Simulation summary

- BaSi7P10 [P1], Ge substituting for P (site 3 of 10), 1 in 20: r²SCANh calculated largest eigenvalue gap in the neighborhood of the Fermi level 0.956 eV, calculated E_LUMO − E_HOMO 0.956 eV, total magnetic moment per cell 1 μB, maximum local spin moment 0.299 μB
- Mg₂NbIr intermetallic [F4̄3m]: HSE06 calculated largest eigenvalue gap in the neighborhood of the Fermi level 0.943 eV, calculated E_LUMO − E_HOMO 0.943 eV
- Ga₆P₂As₃Sb (010) [Cm], 6.0 Å thick: PBEsol EA 4.63 eV
- Ti3Pd2Al2 [R-3m], neutral Ti vacancy (next to 6 Al, 6 Pd and 2 Ti), 28-atom cell, from the pure elements: r²SCAN+D3(BJ)-ATM (remark: doubtful: it includes the strain energy of another functional's geometry) E_f 1.71 eV
- Rb₂P₂MnS₆ (010) [P2₁/c], 18.3 Å thick: r2SCAN ionization potential (IP) 4.43 eV
- MgHfSn₂ intermetallic [R3̄m]: HSE06 N(E) within ~0.2 eV of E_F 0.323 states/eV per atom, average electron speed at the Fermi level 9.351 10⁵ m/s
- Sc₃NiCu₂ intermetallic [Cmmm], (010) slab, 13.4 Å thick: r2SCAN surface energy σ 1.39 J/m^2
- hafnium iron nickel silicide HfFeNiSi₂ [I4̄m2], antimony dopant on a silicon site, 1-in-10 replacement: r2SCAN N(E) within ~0.4 eV of E_F 0.564 states/eV per atom